HSE06 predicts that Mn2TeCl2 [Ibam] has a calculated band gap of 3.35 eV.